DFT results

Compound & Symmetry & Functional & Enthalpy of formation [eV atom⁻¹] \\
\hline
Pt$_{2}$NiTe$_{6}$ & P$\bar{3}$1m & BEEF-vdW & -0.3 \\